crystal & symmetry & system & theory & formation energy E_f [eV] \\
\hline
Mg2IrSi2 & #127 & neutral vacant Si site (Va(Si)), 40-atom cell, chemical potentials of the pure elements & DFT (LDA) & 2.7 \\